## wurtzite GaN (P6_3mc, no. 186), substitutional Sb impurity at the N site (SbN), charge +2, spin 1, about C1 symmetry, nucleus: Sb with 4 Ga at 2.44 to 2.55 Å, part of the defect and with the most spin
PBEsol on HSE06 geometries results
remark: the ground state is unsure
quadrupole coupling eQVzz/h of ¹²¹Sb: 619 MHz
net spin on the atom (in its Voronoi cell): 0.698 electrons